DFT results

## Si<sub>0.5</sub>Ge<sub>0.5</sub>(100)-(2×1):H, one H per dimer atom, with an Cl areal density of 4.9 nm⁻² replacing H, recoil ejection of GeCl from the surface, kick along the outward normal to the group GeCl as a whole, which has 2 Ge-Ge and 1 Ge-Si bonds to the surface and whose Ge lies 2.06 Å below the highest atom, 1.22 nm² cell at 0 K, one trajectory after a recoil of 7.038 eV
r²SCAN molecular dynamics results
normal component of the GeCl kinetic energy after 16.19 fs: 6.11 eV
normal component of the GeCl kinetic energy after 31.59 fs: 4.44 eV
normal component of the GeCl kinetic energy after 51.39 fs: 2.91 eV
normal component of the GeCl kinetic energy after 75.59 fs: 2.09 eV
normal component of the GeCl kinetic energy after 101.99 fs: 1.57 eV
normal component of the GeCl kinetic energy after 134.99 fs: 1.06 eV